Simulation summary

When the pre-reactive complex for gas-phase ligand exchange between GeH(CH3)3 and Al(CH3)3 to form Ge(CH3)4 and AlH(CH3)2 (spin singlet) is calculated with PW6B95-D3(BJ)//ωB97X-D3(BJ) (remark: not checked against measurements), the enthalpy at 298 K with respect to the infinitely separated reactants is -32.2 kJ mol⁻¹.
We ran r2SCAN+rVV10 on FE KNbO3 (tetragonal, P4mm, (001) orientation) contacted on both sides by VN(001) electrodes shorted together (17 cation planes thick, ending in KO, rock-salt VN strained to fit the film, started as one domain, polarity named as it started, at the interface that the polarization points toward) (remark: not checked against measurements; the film split into two opposed domains, so its polarization and field are only means) and found that its O(film)–V(electrode) contacts per unit interface area is 6.3 per nm², its shortest distance from a film oxygen atom to an electrode vanadium atom is 1.69 Å, its average O–V contact length (O in the film, V in the electrode) is 1.69 Å, its K(film)–V(electrode) contacts per unit interface area is 31.7 per nm², its shortest distance from a film potassium atom to an electrode vanadium atom is 3.00 Å and its average K–V contact length (K in the film, V in the electrode) is 3.45 Å.
When a Ga atom (bonded to 4 O; 3.68 Å from the defect) at an O vacancy holding two H (charge +2; as one H on metal and a hydroxyl; the missing O was bonded to 2 In and 2 Zn; nearest metals In at 2.1 Å, In at 2.2 Å, Zn at 2.6 Å, Zn at 3.1 Å and Zn at 3.2 Å) in In-Ga-Zn oxide (amorphous, 2:1:3 metal atomic ratio) is calculated with HSE06 on r2SCAN geometries (remark: such values missed their lab check; a learned potential made the glass), the ⁷¹Ga QCC (C_Q) is -9.8 MHz.
We ran harmonic transition-state theory on rev-vdW-DF2 on the reaction AlH(CH3)2* → Al(CH3)2* + H* on Al-terminated γ-TiAl(110) precovered with 17.5 Al per nm² (surface cell area 1.37 nm²) (remark: this method missed its lab check on clean surfaces' barriers; an adsorbed state may be short-lived) and found that its log10 kf(200 °C) in s⁻¹ is 8.8, its log10 kf(300 °C) in s⁻¹ is 9.7, its log10 kf(400 °C) in s⁻¹ is 10.4 and its log10 kb (s⁻¹ per site, unit coverages) at 300 °C is 11.6.
We ran r2SCAN+rVV10 on free-standing graphene with a divacancy and a single H atom (at the TS for diffusion through the layer) (remark: the spin state depends on the k-mesh) and found that its total spin magnetic moment is 1 Bohr magnetons.
When a free-standing (101)-oriented anatase TiO2 film (I41/amd, 6 cation layers thick) (2x1 cell, bare film, Zr-doped at 1 Ti sites, cell area 39 Å², dopants at the surface cation sites) is calculated with LDA on r2SCAN+rVV10 geometries (remark: not checked against measurements), the solution energy (taking up monoclinic ZrO2 and giving off rutile TiO2) is 0.451 eV per Zr and the change in the vacuum level difference across the slab relative to the undoped slab (surface closer to the dopants minus surface farther away) is 0.14 eV.
When B on Te's site in Mg3CdTe4 [P-43m] (an ordered alloy, in the growth that favours it most, with chemical potentials relative to the elements of -0.04 eV for B and -1.03 eV for Te) is calculated with r2SCAN+rVV10 with HSE06 band edges (remark: not checked against measurements), the formation energy in the +3 charge state with the Fermi level at the valence band maximum is 3.14 eV, the formation energy in the +2 charge state with the Fermi level at the valence band maximum is 3.65 eV, the formation energy in the +1 charge state with the Fermi level at the valence band maximum is 4.39 eV, the formation energy in the 0 charge state with the Fermi level at the valence band maximum is 4.99 eV, the formation energy in the -1 charge state with the Fermi level at the valence band maximum is 6.32 eV and the formation energy in the -2 charge state with the Fermi level at the valence band maximum is 8.65 eV.
When an O atom (neighbours In at 2.06 Å (which has 6 O), In at 2.08 Å (5 O), Zn at 2.09 Å (5 O), Zn at 2.20 Å (5 O)) in In-Ga-Zn oxide (amorphous, 2:1:2 metal atomic ratio) (quenched sample no. 5, free of defects, convolved with a 1 eV broadening function, energies calibrated on the observed peak of ZnO) is calculated with LAK with a full core hole on r2SCAN geometries (remark: not checked against measurements; a learned potential made the glass), the O K-edge XANES peak height (absolute cross section, peak 1 of 3) is 0.93 Mb, the peak absorption cross section at the oxygen K edge (2nd peak out of 3) is 0.65 Mb and the O K-edge absorption cross section at the 3rd of 3 peaks is 0.64 Mb.